According to r²SCAN, substitutional vanadium on the aluminum site in rhombohedral LaAlO₃ in R3̄c has a V site-projected magnetic moment inside the PAW augmentation sphere, defect charge -1 of 2.40 μ_B.